α-AlF3(01-12) at its fivefold site, reaction Al* + 3 F* + NH3(g) → Al vacancy + AlF3(NH3)(g) at a top Al atom (originally bonded to 5 F), 1.92 nm² cell by rev-vdW-DF2//r2SCAN+rVV10 (remark: not checked against measurements) → net reaction energy per atom removed 3.06 eV
bulk crystalline ZnO (P63mc), etch reaction ZnO(s) + 2 HCl(g) + N2H4(g) → ZnCl2(N2H4)(g) + H2O(g) by HSE06-D3(BJ)//r2SCAN+rVV10 (remark: only r2SCAN+rVV10 has a lab check's verdict) → net reaction energy per atom removed -1.03 eV
HfF4 (100), reaction Hf* + 4 F* + 2 H(Me2amd)(g) → Hf vacancy + HfF2(Me2amd)2(g) + 2 HF(g) (Me2amd = N,N'-dimethylacetamidinate) at a top Hf atom (originally bonded to 6 F), 1.52 nm² slab cell by rev-vdW-DF2//r2SCAN+rVV10 (remark: r2SCAN+rVV10 missed its lab check on which materials etch) → net reaction energy per atom removed 3.40 eV
chlorinated monoclinic HfO2(-111), with 9.2 Cl per nm², reaction Hf* + 4 Cl* + 2 THF(g) → Hf vacancy + HfCl4(THF)2(g) at a top Hf atom (originally bonded to 4 O and 3 Cl), 1.31 nm² cell by RPBE//r2SCAN+rVV10 (remark: not checked against measurements; includes the strain of a crowded layer; may include a rearrangement of the surface) → net reaction energy per atom removed -2.92 eV